Calculated properties

formula & system & functional & remark & E(+3/+2) − E$_{V}$, with E$_{V}$ of amorphous InGaZnO$_{4}$ [eV] \\
\hline
V_O with added H near the a-SiO$_{2}$/a-InGaZnO$_{4}$ interface & 3.1 Å deep in a-InGaZnO$_{4}$, measured from interface 2 & r²SCAN & one site in one model; one charge is only metastable; the glass itself may hold the carrier; the passivant doesn't stay bonded at the defect; an unsure charge correction; its depth differs with its charge; the same calculation in HSE06 missed its lab check & 1.77 \\